r2SCAN gives thortveitite-type indium disilicate(110) a γ_surf of 1.00 J m⁻².

PBEsol predicts that Ti₃Zn₂Ga(151) (Cmmm, orthorhombic) has a γ_surf of 2.08 J m⁻².

r2SCAN predicts that AgInAl₄Te₈(001) (C2, monoclinic) has a γ_surf of 0.38 J m⁻².

r2SCAN+U gives perovskite calcium manganite(210) (Pnma, orthorhombic) a γ_surf of 1.60 J m⁻².

r2SCAN+rVV10 predicts that the (202̄3) facet of AlSb (aluminum antimonide) (P6₃/mmc, hexagonal) has a γ_surf of 0.59 J m⁻².

r2SCAN+rVV10 gives Tl₃AgTe₂(010) (P2₁/c, monoclinic) a γ_surf of 0.33 J m⁻².

r2SCAN+rVV10 gives TlWSbO₆(121) (Ima2, orthorhombic) (remark: perhaps lowered by a distortion) a γ_surf of 1.14 J m⁻².

r2SCAN+U predicts that Cr₂TiO₅(010) (Cmcm, orthorhombic) has a γ_surf of 1.23 J m⁻².

r2SCAN predicts that Mg₃Hg₂Se₅(421̄) (C2, monoclinic) has a γ_surf of 0.39 J m⁻².

r2SCAN gives the (310) surface of Tb (Im-3m) (remark: perhaps lowered by a distortion) a γ_surf of 0.88 J m⁻².

r2SCAN+rVV10 predicts that the (111) surface of SnO (Cmcm) (remark: perhaps lowered by a distortion) has a γ_surf of 0.25 J m⁻².

r2SCAN predicts that PtBiSb(211) (P2₁3, cubic) has a γ_surf of 0.90 J m⁻².